First-principles data

With r²SCAN+rVV10, we obtain for ordered K₀.₅Na₀.₅GaSb₄ in Pmn2₁ a computed VBM–CBM gap of 0.5 eV.

With r²SCAN+rVV10, we obtain for ordered BeTe₀.₅Se₀.₅ in P-4m2 a ΔEf of -0.7 eV atom⁻¹.